Simulation summary

| Crystal | Space group | Case | Theory | Remark | Result |
|---|---|---|---|---|---|
| amorphous SiO2 with 4.1 OH per nm² | - | band of the antisymmetric Si-O stretch of O bonded to two Si (one mode per cell) at the reacting site after the step O-H* + SiHCl3 → O-SiHCl2* + HCl, 1.5 nm² cell | GGA-PBEsol | such values missed their lab check in r2SCAN+rVV10; one small patch, and a learned potential made the glass; the product may have lower forms | band position (harmonic approximation) 1123 cm⁻¹ |
| Si(100)-(2×1), with one H on each dimer atom | - | band of the rock of CH2 bonded to C and N (mixed with the rock of CH3 bonded to C; one mode per cell) at the reacting site after the step Si-H* + Hf(NEtMe)4 → Si-NEtMe* + HfH(NEtMe)3, 1.2 nm² cell | GGA-PBEsol | the product may have lower forms | band position (harmonic approximation) 761 cm⁻¹ |
| InGaZnO4 | P2/m | F on O's site next to N on O's site, Ga and Zn ordered in rows, charge 0, C1 symmetry, local vibrational mode: the only one | PBEsol at r2SCAN's lattice | its lab check passed, but had no case like this | harmonic wavenumber ν̃ 728 cm⁻¹ |
| gaseous PH2Cl⁺ | - | doublet, cation of: chlorophosphine | ωB97X-D3(BJ) | - | harmonic normal-mode frequency no. 1 of 6 counted from the lowest 672 cm⁻¹; harmonic normal-mode frequency no. 2 of 6 counted from the lowest 744 cm⁻¹; harmonic normal-mode frequency no. 3 of 6 counted from the lowest 754 cm⁻¹; harmonic normal-mode frequency no. 4 of 6 counted from the lowest 1056 cm⁻¹; harmonic normal-mode frequency no. 5 of 6 counted from the lowest 2482 cm⁻¹; harmonic normal-mode frequency no. 6 of 6 counted from the lowest 2535 cm⁻¹ |